Formula	Space group	Case	Method	Remark	Theoretical band-gap energy [eV]
monoclinic MnMoF5	C2/c	-	DFT-HSE06	-	3.51
triclinic NbGaO4	P-1	-	LC-ωPBE	-	10.63
orthorhombic NiNbSi3	Cmmm	+0.8% axial strain in the [001] direction	DFT-HSE06	-	0.00
tetragonal Ag2NiPd9	P4/mmm	-3% isotropic strain within the (001) plane	PBEsol+DMFT	-	0.00
tetragonal WHfN	P4/nmm	-	DFT (LDA)	-	0.00
orthorhombic SnY4La4Ge3C2	Amm2	-	DFT-PBEsol	-	0.00
triclinic MnGeF6	P-1	-	DFT-HSE06	-	5.17
CuSnBi	R-3m	-	HISS	doubtful: it relaxed to a cell whose proportions differ from the given one's by over 8%	0.00